{"formula": "LiMnVF6", "sg": "P321", "xc": "r2SCAN+U", "E_form [eV atom⁻¹]": -3.13}
{"formula": "tetragonal YAgIn2", "sg": "I4/mmm, tetragonal", "xc": "r²SCAN", "bulk resistivity times mean free path, ρ_0λ [10⁻¹⁶ Ω m²]": 18.8, "resistivity × electron MFP, best axis [10⁻¹⁶ Ω m²]": 15.8, "resistivity × electron MFP, worst axis [10⁻¹⁶ Ω m²]": 30.8, "current spin polarization P (majority minus minority) [%]": 0.00}
{"formula": "trigonal NaCu2Te2", "sg": "P-3m1, trigonal", "xc": "r2SCAN, from the optical spectrum", "plasma frequency of the Drude term [eV]": 3.04}
{"formula": "orthorhombic KBa4O5", "sg": "Immm, orthorhombic", "case": "wavelength: 633, thickness: 10", "xc": "PBEsol, from the optical spectrum", "plasma frequency of the Drude term [eV]": 1.38}